First-principles data

| Formula | Space group | Functional | Smallest first-neighbour distance of boron [Å] | Maximum distance from B to its first-shell neighbors [Å] |
|---|---|---|---|---|
| B4AlSbAs4 | Cm | PBE | 2.083 | 2.304 |
| AlB5N3P3 | Cm | PBE+D3(BJ) | 1.393 | 1.880 |
| BaLiB3S6 | Cc | PBE | 1.781 | 1.835 |
| Sc3BN4 | Pm | PBEsol | 1.421 | 1.493 |
| AlGaB2N4 | Cm | PBEsol | 1.517 | 1.711 |
| FeMnB2 | P2_1/m | PBEsol | 1.793 | 1.796 |